Simulation summary

1. ZnPt₃V₂ (#123): r²SCAN average volume per atom 14.1 Å3/atom
2. LaTi7O12 (Im-3), on the lattice of LaMn7O12: PBEsol theoretical electronic band gap 0.00 eV
3. CaPdGa (P21/c), +2% biaxial strain in the (100) plane: r²SCAN theoretical electronic band gap 0.00 eV
4. In2CuVS4 (Amm2): PBEsol+DMFT maximum long-time d-shell magnetic moment in the paramagnetic phase 1.966 Bohr magnetons, maximum short-time (τ = 0) d-shell moment 2.456 Bohr magnetons
5. V₅Se₄ (#87), external pressure of 8 GPa: PBEsol+DMFT theoretical electronic band gap 0.00 eV
6. Cu₃FeZr₄ (#123): PBEsol second-order elastic constant C13 120.4 GPa, second-order elastic constant C33 167.8 GPa, second-order elastic constant C44 36.51 GPa, maximum site-projected spin moment 0.851 Bohr magnetons, Hill-averaged Poisson ratio 0.389, polycrystalline longitudinal elastic wave velocity vl 4.820 km s⁻¹
7. corundum-type indium(III) oxide (#167), shear strain of +4.5% between the [11̄00] and [112̄0] directions: HSE06 CBM effective mass 0.20 m₀; vs measured: unstrained In2O3 (Ia-3): electron mass 0.3 m_e (crystalline)
8. AgIn6Sb (P4/mmm): MS0 density of states N(E) averaged over approximately EF ± 0.2 eV 0.435 states/eV per atom
9. FeZnRbCsH₆ (#156): rSCAN CBM effective mass 1.75 m₀
10. GaAu₂PtSc₄ (#166): r2SCAN+rVV10 ΔHf -0.94 eV atom⁻¹
11. NiCuO₂ (#15): MS-PBEl magnetic moment 0.25 μ_B/atom
12. GaZnPdPt (#99), in the PtPdAgGa lattice: optB86b-vdW density of states N(E) averaged over approximately EF ± 0.2 eV 0.340 states/eV per atom, average Fermi velocity 7.127 10⁵ m/s
13. barium metasilicate (#166), under biaxial strain of +1.5% in the (0001) plane: HSE06 CBM effective mass 0.39 m₀
14. MgZn2O3 (P3m1), -1.2% uniaxial strain along [11-20]: PBEsol (remark: without LO-TO splitting) highest Γ-point phonon frequency 612 1/cm
15. PtTaSi (#216): vdW-DF-cx ΔHf -0.27 eV atom⁻¹
16. SnSc₂ZnO₆ (#146): MACE-MPA-0 (machine-learned potential) (remark: without LO-TO splitting) highest Γ-point phonon frequency 613 1/cm
17. AlAgSr₂ (#11): r²SCAN Debye temperature from elastic constants 178.3 K
18. NbZr₃CN₂ (#44): PET-OMat-S (machine-learned potential) lowest ω_opt(Γ) (< 0 if imaginary) 178.6 1/cm
19. YInS₂ (#67): r²SCAN average volume per atom 22.8 Å3/atom
20. ReTe2 (P-6m2), on the lattice of WTe2: r2SCAN+rVV10 (remark: doubtful) magnetic moment 0.33 μ_B/atom
21. TiHf₂Se₆ (#12), uniaxial strain ∥ [010]: -1%: LDA theoretical electronic band gap 0.00 eV
22. ordered HgSe₀.₁₂₅Te₀.₈₇₅ (#25), under biaxial strain of +1.2% in the (001) plane: PBEsol E_strained − E_unstrained 0.952 meV atom⁻¹, average in-plane stress (tensile positive) 0.403 GPa
23. GaIn₂Mg₃Sr₃ (#189): PBEsol (remark: doubtful) density of states N(E) averaged over approximately EF ± 0.2 eV 0.626 states/eV per atom
24. AgSe (#87), uniaxial strain ∥ [001]: +1.2%: PET-OMAD-S (machine-learned potential) E_strained − E_unstrained 1.338 meV atom⁻¹, tension-positive uniaxial stress 1.520 GPa
25. SnSe2 (Pbca): PBEsol density of states N(E) averaged over approximately EF ± 0.4 eV 0.359 states/eV per atom, G_Hill 3.35 GPa, VRH Young's modulus 9.69 GPa, Hill-averaged Poisson ratio 0.447, polycrystalline longitudinal elastic wave velocity vl 2.532 km s⁻¹, aggregate shear-wave velocity VS 0.787 km s⁻¹
26. CuCoTi₄ (#123): MACE-MPA-0 (machine-learned potential) average volume per atom 15.0 Å3/atom
27. BeHgGe2As4 (P1): r²SCAN energy relative to the ordered I4̄2m structure 12.18 meV atom⁻¹
28. Hf₂Te₃OCl₄ (#8): r2SCAN+D3(BJ) theoretical electronic band gap 1.32 eV
29. PdCoLaSb₂ (#129): HSE06 theoretical electronic band gap 0.00 eV
30. SrHOCl (#186), +2.25% (112̄0) biaxial strain, out-of-plane dimension fixed: HSE06 theoretical Eg^dir 6.366 eV, hole effective mass (harmonic mean over directions) 1.922 m₀, E_strained − E_unstrained 4.068 meV atom⁻¹, average in-plane stress (tensile positive) 1.649 GPa
31. Zn₆MgTe₇ (#160), under biaxial strain of +2.25% in the (112̄0) plane: MS0 theoretical Eg^dir 1.296 eV
32. Cd₅SSeTe₃ (#8), +4.5% (001) biaxial strain, out-of-plane dimension fixed: PBE0 theoretical Eg^dir 1.654 eV